First-principles data

orthorhombic Be<sub>2</sub>HgTe<sub>3</sub> (Imm2, orthorhombic) by r2SCAN+rVV10 => net spin moment 0.0 μ_B/atom